Simulation summary

VPtS2Se2 in C2/m | r2SCAN+D3(BJ) | DOS near EF (about ±0.4 eV) 0.345 states/eV per atom | spin polarization ratio near the Fermi energy 58.06 % | maximum atom-resolved spin moment 1.267 μB
Ti2V3C4 in C2/m, (001) surface, 6.3 Å film | PBEsol | DOS near EF (about ±0.2 eV) 0.755 states/eV per atom
W3Rh5 in Amm2, neutral V_W (site 2 of 3), periodic cell with 32 atoms | r²SCAN | DOS near EF (about ±0.4 eV) 0.709 states/eV per atom
AuAl2, (311) surface slab, ≈13-Å-thick layer | HISS+SOC | theoretical E_gap 0.00 eV
ZnIn2Se4, freestanding sheet | HSE03 | theoretical gap between the highest occupied and lowest unoccupied levels 0.191 eV
Pb3CdS2Se2 in R-3m, (10-10) surface, 6.0 Å film | HSE06 | theoretical E_gap 0.91 eV
MgPb4S2Se3 in R3m | vdW-DF2 | reciprocal of the direction-averaged inverse hole effective mass 0.181 m0
Cs2SeCl6 in Fm-3m, neutral Cs_i, periodic cell with 36 atoms | HSE06 (remark: doubtful) | theoretical widest band gap in the vicinity of the Fermi level 1.419 eV
Mo4C3 in R3m | SevenNet-0 (machine-learned potential) | formation energy per atom -0.06 eV per atom
Mg4Y5Ag in P4/mmm, La_Y (site 3 of 3), 1 out of 20 | HISS | DOS near EF (about ±0.4 eV) 0.727 states/eV per atom
YbPb in P4/mmm, (110) surface, 10.0 Å film | r²SCAN (remark: doubtful) | nearest-neighbor distance averaged over all atoms 3.357 Å | extent of the slab's atomic coordinates along the surface normal 7.649 Å | shortest interatomic contact 3.353 Å
PdAgSn2, (11-20) surface slab, ~10 Å thick, outermost Sn replaced by Sb | PBEsol | work function φ 4.66 eV
Ge4SSe3 in Cmc21 | HSE06 | me* 0.24 m0
NaLiTe in Pnma | HSE06 | theoretical E_gap 3.18 eV
KP2BiSe6 in P21 | r2SCAN+rVV10 | theoretical widest band gap in the vicinity of the Fermi level 2.168 eV | theoretical gap between the highest occupied and lowest unoccupied levels 2.168 eV
Ir2As2TeSe in P21 | HSE06 | mean Te–neighbor distance (4 nearest neighbors) 2.578 Å | mean Se–neighbor distance (4 nearest neighbors) 2.532 Å